DFT results

Crystal & Space group & Case & Functional & Result \\
\hline
HLi$_{3}$O$_{5}$W & #186 & - & DFT (r2SCAN) & bulk modulus 39 GPa \\
AlCuN$_{4}$Si$_{2}$ & #82 & - & DFT (r2SCAN) & net magnetic moment μ 0.00 μB/atom \\
ScF3 & P3121 & - & DD-r2SCANH & difference between the lowest direct and fundamental band gaps (E$_{dir}$ − E$_{g}$) in DD-r2SCANH 0.00 eV \\
Pd2SnBi2 & Cmcm & - & r2SCAN+rVV10 & net magnetic moment μ 0.00 μB/atom \\
Nb15Fe16Sb16 & I-43m & double counting: fixed, bands: pbesol, kelvin: 600 & PBEsol+DMFT at 600 K with a fixed double counting & magnetic-ion contribution to the states at the poorer edge of the DMFT gap (0 if there is no gap or a wide band sets it) 0.00 % \\
As$_{4}$S$_{4}$Te$_{2}$ & #141 & - & r2SCAN+rVV10 & cell volume per atom 37.0 Å3/atom \\
Ge$_{2}$K$_{3}$NaSi$_{2}$ & #62 & - & DFT (r2SCAN) & formation enthalpy -0.18 eV per atom \\
ClRhSe$_{3}$Si & #12 & - & PET-MAD, harmonic, on a structure that the potential relaxed and DFT didn't & lowest zone-center optical phonon frequency (MLIP, imaginary shown as negative) 23 cm⁻¹; ML-potential frequency of the top Gamma-point phonon excluding the LO shift 597 cm⁻¹; lowest phonon frequency at cell-doubling wavevectors from a machine-learning potential (negative if imaginary) 6 cm⁻¹; most negative phonon frequency (MLIP, 0 if no imaginary modes) 0 cm⁻¹; highest phonon frequency from a machine-learned interatomic potential 597 cm⁻¹; average phonon frequency from a machine-learning interatomic potential 198 cm⁻¹ \\